We ran rev-vdW-DF2 on the reaction Ru(Me-amd)(CO)* → Ru(Me-amd)* + CO* on Ru(10-15) (Me-amd: N,N'-dimethylacetamidinate) (remark: this method puts whole depositions too far uphill) and found that its reaction energy (each species adsorbed separately) is -0.17 eV.